DFT results

intermetallic UHg2 [P6/mmm], +3.6% biaxial strain in (0001), no Poisson relaxation by PBEsol+SOC -> density of electronic states g(E) within roughly 0.2 eV on either side of the Fermi level 1.638 states/eV per atom, maximum site-projected spin moment 2.784 Bohr magnetons, maximum on-site orbital magnetic moment (absolute value) 2.085 Bohr magnetons